CuNiAgIn (Pmm2, #25) / PBEsol / crystal density 9.863 g/cm3 / mean nearest-neighbour distance 2.641 Å / a-axis length 4.408 Å / b-axis lattice constant 5.771 Å / lattice parameter c 4.565 Å / Ni-site bond length averaged over the 12 nearest neighbours 2.738 Å
RbPrO2 (R-3m, #166) / PBEsol / crystal density 5.918 g/cm3 / mean nearest-neighbour distance 2.518 Å / a-axis length 3.602 Å / lattice parameter c 19.36 Å / O-site bond length averaged over the 3 nearest neighbours 2.380 Å
NaBiS2 (I41/amd) / PBEsol / crystal density 5.360 g/cm3 / mean nearest-neighbour distance 2.799 Å / a-axis length 5.621 Å / lattice parameter c 11.61 Å / minimum Bi–neighbor distance d_min 2.795 Å
Mo3ZrS7Te (Pm) / r2SCAN+D3(BJ) / crystal density 5.121 g/cm3 / mean nearest-neighbour distance 2.451 Å / a-axis length 5.754 Å / b-axis lattice constant 3.304 Å / lattice parameter c 12.47 Å / β (conventional cell) 90.43 °